Computed values

Crystal  Symmetry  System  Theory  Mean density of states in a window of roughly ±0.4 eV centred on E_F [states/eV per atom]
CaCu5-type LaCu5  -  Hf dopant on a La site, Hf doping level: 25%  rev-vdW-DF2  0.595
HfVSi  P4/nmm  Al substituting for Si, 1 in 8  r²SCAN  0.490
hexagonal Laves phase ScRu2  -  -  PBE  1.036
MoN  No. 194  C dopant on a N site, 1-in-16 replacement  WC  0.406